Calculated properties

PET-OMAD-S (machine-learned potential) run on La3Cu2Zn [P4/mmm], (110) slab, d_slab = 5.1 Å finished: surface energy γ = 0.74 J/m²